Relaxed structures from a DFT study of a C vacancy near the interface of SiO2 on 4H-SiC(1-100)

They can include metastable forms and reference structures, such as a clean host or a free molecule. Learned potentials proposed many of the starting structures, and made any amorphous part.

A periodic cell (C159H8O138Si224, charge -2), relaxed in HSE06:
529
Lattice="12.3112 10.0772 0 -12.3112 10.0772 0 -0.1149 0.7693 25.09" pbc="T T T"
Si -4.673 5.161 0.202
Si 4.544 5.272 0.198
C -4.535 7.066 0.211
C 7.777 7.066 0.216
C -7.689 7.188 0.159
C 4.625 7.185 0.175
H -9.259 10.029 0.186
H 3.057 10.018 0.19
Si -4.676 15.238 0.204
Si 4.544 15.35 0.175
C 1.504 17.258 0.249
Si 1.494 5.289 0.341
C 1.506 7.178 0.263
Si 1.493 15.366 0.32
Si -1.55 5.139 0.375
C -1.557 7.031 0.382
Si -1.554 15.217 0.367
C -1.558 17.109 0.38
Si 3.042 2.78 1.14
C -3.147 4.533 1.143
Si -9.239 7.759 1.14
Si -6.133 7.765 1.067
Si 6.184 7.761 1.083
Si 3.041 12.856 1.123
C -6.222 14.649 1.071
C -3.15 14.612 1.137
C 6.088 14.646 1.057
Si -0.003 2.643 1.179
Si -3.114 2.687 1.247
C 0.003 4.53 1.193
C 3.051 4.673 1.204
Si 9.228 7.747 1.222
Si -3.085 7.751 1.216
Si -0.018 7.753 1.203
Si 3.075 7.754 1.155
C -9.253 9.627 1.208
C -6.131 9.648 1.175
C -3.108 9.645 1.197
C -0.064 9.63 1.21
C 3.061 9.621 1.213
C 6.184 9.645 1.183
C 9.206 9.644 1.202
Si -0.005 12.719 1.166
Si -6.2 12.764 1.158
Si -3.116 12.767 1.241
Si 6.111 12.759 1.154
C 0.005 14.606 1.17
C 3.054 14.75 1.177
Si -0.019 17.831 1.198
C -0.063 19.711 1.21
C 1.544 2.083 2.041
Si -7.706 10.276 2.038
Si 4.608 10.272 2.042
C -7.747 12.175 2.018
C 1.545 12.156 2.026
C 4.563 12.172 2.008
C -1.555 2.073 2.085
Si -10.797 10.267 2.056
Si -4.635 10.263 2.108
Si -1.577 10.258 2.112
Si 1.514 10.265 2.054
Si 7.681 10.255 2.116
Si 10.736 10.254 2.118
C -1.556 12.149 2.073
C -4.668 12.157 2.078
C 7.646 12.153 2.081
Si -6.189 5.209 2.883
Si -3.12 5.204 2.93
Si 6.138 5.209 2.908
C -6.151 7.108 2.858
C 3.073 7.131 2.936
C 6.17 7.108 2.876
Si -3.116 15.278 2.933
Si -0.014 15.269 2.949
Si 3.062 15.322 2.942
C -0.012 17.172 2.948
C 3.069 17.211 2.918
Si -0.014 5.194 2.967
Si 3.068 5.245 2.972
C -3.093 7.099 2.959
C -0.012 7.093 2.956
C -3.088 17.176 2.963
Si -1.56 2.696 3.847
Si 1.528 2.703 3.827
C -4.657 4.584 3.806
C -1.573 4.583 3.824
C 4.607 4.595 3.826
Si -7.697 7.747 3.79
Si -4.639 7.728 3.821
Si -1.553 7.725 3.849
Si 1.529 7.74 3.837
Si 4.625 7.743 3.805
Si 7.688 7.717 3.849
C -10.798 9.633 3.826
C -7.704 9.636 3.812
C 1.513 9.627 3.826
C 4.61 9.633 3.817
Si -7.722 12.783 3.815
Si -4.642 12.78 3.844
Si -1.562 12.775 3.838
Si 1.524 12.78 3.812
Si 4.58 12.78 3.803
Si 7.663 12.772 3.842
C -4.642 14.666 3.83
C -1.566 14.66 3.8
C 1.538 14.668 3.814
C 4.598 14.671 3.804
Si 1.526 17.82 3.828
C 1.529 4.591 3.853
C -4.636 9.613 3.853
C -1.565 9.609 3.859
C 7.684 9.61 3.866
C 10.75 9.613 3.865
Si -1.549 17.796 3.859
Si -0.02 0.186 4.728
C -0.017 2.083 4.711
Si -9.252 10.259 4.707
Si -6.176 10.261 4.718
Si -3.1 10.252 4.74
Si -0.022 10.255 4.726
Si 3.059 10.256 4.706
Si 6.139 10.252 4.724
C -3.104 12.139 4.707
C -0.017 12.148 4.693
C 6.121 12.148 4.692
C 9.211 12.144 4.724
C -9.254 12.155 4.705
C -6.185 12.152 4.7
C 3.053 12.152 4.694
Si 9.219 10.239 4.759
Si -4.649 5.217 5.59
Si -1.566 5.218 5.604
Si 1.526 5.221 5.628
Si 4.628 5.221 5.612
C -7.706 7.119 5.571
C -4.642 7.105 5.59
C -1.558 7.105 5.614
C 1.528 7.111 5.614
C 4.621 7.117 5.588
C 7.699 7.1 5.619
Si -1.564 15.278 5.602
Si 1.519 15.298 5.59
Si 4.592 15.299 5.585
C -1.543 17.179 5.616
C 1.526 17.197 5.598
Si -4.576 15.279 5.657
C -0.002 14.666 6.421
Si -0.027 2.705 6.487
C -3.103 4.587 6.481
C -0.032 4.594 6.498
C 3.075 4.594 6.503
Si -6.175 7.741 6.474
Si -3.104 7.732 6.491
Si -0.019 7.732 6.503
Si 3.076 7.737 6.49
Si 6.165 7.727 6.495
C -9.257 9.631 6.48
C -6.175 9.627 6.483
C -3.101 9.608 6.498
C -0.019 9.607 6.49
C 3.054 9.626 6.479
C 6.144 9.621 6.49
C 9.23 9.609 6.52
Si -9.253 12.782 6.479
Si -6.161 12.778 6.477
Si -3.081 12.787 6.49
Si -0.042 12.783 6.47
Si 3.038 12.781 6.467
Si 6.127 12.771 6.461
Si 9.214 12.775 6.496
C -3.037 14.642 6.52
C -6.152 14.66 6.49
C 3.057 14.671 6.483
C 6.123 14.66 6.461
Si -0.015 17.833 6.498
Si 3.062 17.818 6.48
C -0.02 19.723 6.49
Si -3.067 17.765 6.555
C -1.558 12.097 7.34
C 4.587 12.149 7.317
C -7.712 12.153 7.329
C 1.491 12.155 7.338
C -1.554 2.09 7.394
C 1.506 2.086 7.356
Si -1.558 10.243 7.377
Si 7.688 10.245 7.381
Si -10.799 10.268 7.376
Si -7.716 10.26 7.356
Si -4.631 10.262 7.376
Si 1.505 10.263 7.368
Si 4.597 10.253 7.354
Si 10.759 10.264 7.403
C -4.631 12.148 7.362
C 7.668 12.147 7.35
C -6.172 7.109 8.239
Si 6.104 15.297 8.227
Si -0.18 15.374 8.182
Si -3.107 5.223 8.26
Si -0.043 5.226 8.281
Si 3.084 5.226 8.289
C -3.104 7.111 8.265
C -0.036 7.115 8.287
C 3.072 7.121 8.275
C 6.176 7.107 8.26
Si -6.084 15.286 8.269
Si 3.002 15.305 8.269
C -3.035 17.154 8.319
C 3.062 17.199 8.263
C -0.005 17.268 8.265
Si -2.599 15.074 8.577
Si 1.492 2.705 9.125
C -4.668 4.592 9.086
C 1.5 4.594 9.144
Si -7.695 7.731 9.134
Si -4.642 7.741 9.144
Si 4.645 7.725 9.143
Si 1.513 7.751 9.148
C -7.717 9.614 9.118
C -4.639 9.615 9.139
C 1.486 9.639 9.146
C 4.595 9.614 9.119
Si -7.707 12.789 9.081
Si -4.638 12.793 9.142
Si -1.712 12.842 9.096
Si 1.427 12.804 9.098
Si 4.571 12.782 9.066
Si 7.655 12.782 9.114
C 1.399 14.69 9.11
Si 1.516 17.842 9.138
Si -1.56 2.715 9.183
C -1.585 4.606 9.205
C 4.644 4.6 9.17
Si -1.585 7.746 9.178
Si 7.736 7.707 9.157
C -1.57 9.626 9.164
C 7.691 9.622 9.15
C -10.801 9.653 9.157
C 10.771 9.666 9.185
C -4.558 14.651 9.15
C 4.578 14.671 9.15
Si -1.564 17.842 9.195
C -9.256 12.135 9.907
C 3.016 12.136 9.88
C 6.095 12.147 9.943
Si -9.247 10.239 10.004
Si 3.047 10.237 9.989
Si -6.184 10.264 9.986
Si 6.134 10.258 9.983
Si 9.219 10.28 10.042
C -6.212 12.138 9.955
C 9.189 12.166 10.013
C -0.011 2.115 10.105
Si -3.11 10.258 10.051
Si -0.057 10.305 10.057
C -3.165 12.102 10.059
C -0.086 12.224 10.057
Si -0.017 20.364 10.085
Si -4.679 5.234 10.829
Si 1.479 5.243 10.908
C -7.659 7.115 10.92
C -4.64 7.129 10.93
C 1.512 7.133 10.924
C 4.666 7.117 10.931
Si -4.639 15.303 10.874
Si 1.415 15.328 10.874
C 1.5 17.221 10.916
Si 4.658 5.22 10.98
Si -1.604 5.259 11.009
C -1.609 7.148 10.985
C 7.685 7.138 10.954
Si 4.617 15.3 10.957
Si -1.742 15.394 11.002
C -1.604 17.301 11.026
Si -9.278 12.786 11.601
Si 3.002 12.79 11.572
C 3.027 4.596 11.732
Si -6.248 12.757 11.7
Si 6.048 12.757 11.689
C 2.991 14.675 11.7
C -3.207 4.568 11.769
Si 3.107 7.704 11.76
Si -6.148 7.804 11.819
Si -0.041 7.774 11.791
Si 6.18 7.808 11.825
C -9.241 9.575 11.787
C 3.06 9.578 11.776
C -6.179 9.675 11.753
C -3.096 9.676 11.84
C 6.129 9.686 11.755
C 9.209 9.725 11.841
Si -3.118 12.796 11.801
Si 9.196 12.769 11.781
C 6.185 14.63 11.834
Si 3.089 17.776 11.755
Si -0.042 17.862 11.813
Si -0.016 2.763 11.916
C -0.054 4.658 11.919
Si -3.145 7.812 11.87
C -0.035 9.639 11.861
Si -0.06 12.862 11.869
C -6.122 14.627 11.872
C -3.229 14.685 11.922
C -0.104 14.753 11.88
Si -3.137 17.923 11.875
C -0.016 19.73 11.887
C 1.611 2.064 12.649
Si -7.723 10.284 12.638
Si 4.576 10.292 12.624
C 1.58 12.145 12.608
C -7.806 12.173 12.584
C -4.726 12.197 12.641
C 4.487 12.181 12.557
C 7.583 12.212 12.624
C -1.584 2.106 12.704
Si -10.742 10.239 12.679
Si 1.55 10.242 12.658
Si -4.667 10.334 12.654
Si 7.635 10.347 12.661
C -1.589 12.171 12.701
Si -1.562 10.304 12.772
Si 10.756 10.312 12.781
O -3.636 4.945 13.122
O 3.265 6.934 13.218
O 3.251 17.001 13.209
O -0.088 7.115 13.296
O -3.682 14.991 13.279
O -0.062 17.199 13.315
Si 2.973 5.343 13.43
Si 2.942 15.412 13.404
O -5.938 7.504 13.45
O 6.375 7.516 13.463
O -3.352 7.552 13.504
Si -5.224 14.494 13.549
Si 7.131 14.531 13.491
O -3.343 17.667 13.511
Si 0.07 5.521 13.598
Si 0.042 15.59 13.568
H -1.652 2.5 13.726
H -1.634 12.562 13.725
O 2.115 2.532 13.935
O 2.089 12.613 13.897
O -5.073 12.874 13.887
O 7.289 12.925 13.861
H -7.684 9.834 14.045
H 4.612 9.853 14.035
Si -8.556 12.865 14.112
Si 3.725 12.868 14.081
O 1.548 5.263 14.178
O -10.582 9.737 14.216
O -4.71 9.725 14.173
O 1.715 9.741 14.199
O 7.595 9.743 14.18
O 1.523 15.311 14.153
O 3.969 4.412 14.32
Si -4.665 8.101 14.316
Si 7.648 8.115 14.321
O 3.965 14.49 14.284
O -1.498 9.844 14.354
O 10.814 9.863 14.365
O -5.687 5.131 14.835
O -0.926 5.104 14.803
O -0.943 15.183 14.791
O -5.786 15.157 14.877
O -8.113 12.189 15.489
O 4.15 12.181 15.458
Si 1.755 9.027 15.64
O 2.787 7.769 15.737
O 2.778 17.831 15.742
Si 1.75 19.091 15.651
O -4.662 7.834 15.916
O 7.641 7.843 15.92
Si -1.132 9.433 15.875
Si -1.137 19.509 15.882
O 0.233 8.551 15.951
O 0.225 18.626 15.956
Si -0.985 14.777 16.347
Si -0.984 4.691 16.361
O -7.245 6.425 16.446
Si -6.241 15.241 16.406
Si 6.093 15.25 16.352
O -1.296 3.105 16.45
O 5.058 6.428 16.505
O -1.3 13.192 16.452
O -2.354 8.691 16.601
O -2.363 18.77 16.602
O -10.041 10.103 16.749
O 2.276 10.118 16.736
Si -8.335 7.538 16.82
Si 3.969 7.553 16.835
O -0.81 10.713 16.791
O 11.495 10.705 16.81
Si -8.134 12.928 16.924
Si 4.176 12.936 16.884
O 5.469 13.875 16.925
O -6.859 13.884 17.035
O 2.926 3.859 17.095
O -2.202 5.447 17.085
O -7.698 9.035 17.086
O 4.614 9.047 17.093
O 2.943 13.958 17.096
O 0.437 15.021 17.129
O -2.189 15.537 17.093
O 0.429 4.936 17.153
O -4.907 5.275 17.244
Si -3.807 8.362 17.222
Si 8.497 8.364 17.226
O -4.893 15.351 17.239
Si -0.63 2.046 17.472
Si -0.622 12.129 17.46
O 0.916 2.432 17.73
Si -8.734 10.155 17.712
Si 3.58 10.175 17.704
O 0.926 12.52 17.705
Si 1.513 3.933 17.846
Si 1.518 14.023 17.829
O -8.156 11.654 17.929
O 4.171 11.672 17.904
Si -3.534 5.538 17.995
O -4.528 9.645 17.963
O 7.777 9.646 17.97
Si -3.525 15.618 17.995
O 3.223 7.149 18.222
O 3.257 17.192 18.214
O -3.647 7.146 18.32
O -3.651 17.226 18.325
O -1.294 2.162 18.934
O -1.276 12.228 18.927
O -3.456 4.375 19.142
O -3.449 14.454 19.142
O -9.123 9.602 19.186
O 3.185 9.637 19.184
O 1.803 4.338 19.382
O 1.792 14.426 19.369
Si -4.301 10.212 19.499
Si 8.008 10.211 19.505
Si -8.976 8.026 19.551
Si 3.325 8.06 19.557
O -2.733 9.799 19.646
O 9.577 9.801 19.647
O -4.431 11.873 19.782
O 7.877 11.873 19.787
O -7.499 7.78 20.148
O 4.804 7.805 20.145
Si -3.769 13.343 20.309
Si 8.54 13.342 20.312
O -0.614 8.188 20.378
O -0.612 18.267 20.368
Si -1.045 2.188 20.533
O 2.081 7.664 20.479
O -5.311 9.325 20.464
O 7.002 9.325 20.475
Si -1.04 12.262 20.527
O 2.083 17.704 20.463
Si -1.647 9.396 20.767
Si -1.645 19.472 20.764
Si 1.206 4.357 20.882
Si 1.202 14.435 20.872
O 0.18 3.114 21.017
O 0.187 13.186 21.013
O -2.422 2.82 21.092
O 0.41 5.766 21.058
Si 0.619 7.373 21.087
Si -6.21 8.079 21.069
Si 6.096 8.08 21.072
O -0.793 10.748 21.055
O 11.518 10.75 21.052
O -2.417 12.896 21.083
O 0.396 15.837 21.061
Si 0.617 17.444 21.078
O 6.913 6.686 21.246
O -5.384 6.691 21.251
O -4.541 14.274 21.431
O 7.768 14.276 21.431
O 2.433 14.235 21.941
O 2.428 4.156 21.96
O -2.632 8.984 21.969
O 9.683 8.983 21.968
Si -4.517 5.66 22.17
Si -4.525 15.737 22.169
O -3.087 16.518 22.346
O -3.076 6.436 22.35
O -6.829 8.362 22.525
O 5.478 8.35 22.532
O 0.638 7.9 22.599
O 0.639 17.989 22.583
Si -2.934 7.892 23.087
O -9.368 8.984 23.137
Si -2.939 17.971 23.087
O 2.945 8.976 23.151
Si 2.747 4.513 23.512
Si 2.752 14.592 23.493
Si -7.83 8.937 23.631
Si 4.484 8.928 23.642
O -4.988 5.474 23.721
Si 1.418 8.791 23.677
O -11.541 10.306 23.703
O 0.77 10.297 23.705
O 4.106 15.496 23.75
O -4.999 15.555 23.72
Si 1.416 18.876 23.667
O 4.097 5.42 23.773
O -7.331 10.497 23.756
O 4.986 10.488 23.763
O 1.465 5.424 23.929
O -4.307 8.231 23.926
O 8.002 8.234 23.929
O -1.812 10.94 23.916
O 10.502 10.944 23.918
O -4.655 10.973 23.883
O 7.661 10.97 23.886
O 1.472 15.508 23.905
H -1.627 15.584 24.041
H -1.613 5.495 24.052
O -1.661 8.108 24.066
O -1.664 18.187 24.064
Si -0.322 1.035 24.592
O 2.865 3.265 24.58
Si -0.323 11.108 24.588
Si -6.128 11.193 24.579
Si 6.189 11.185 24.585
Si -3.234 11.279 24.628
Si 9.081 11.277 24.633
O 2.869 13.343 24.561
O -0.085 2.651 24.787
O -0.084 12.723 24.776
O -6.343 12.8 24.766
O 5.976 12.793 24.765
O -3.226 12.898 24.828
O 9.09 12.897 24.835
